Computed values

According to HISS+SOC, the Al2BaS4 (100) surface (#125) (thickness t = 3.8 Å) has a calculated Eg of 4.4 eV. Measurements on bulk Al2BaS4 (cubic, Pa-3) find a band gap of 4.1 eV. According to DFT (PBEsol), Zr substituting for Ba in cubic BaFeO3 (Pm-3m) (1 in 8) has a ΔE_sub of -1.8 eV.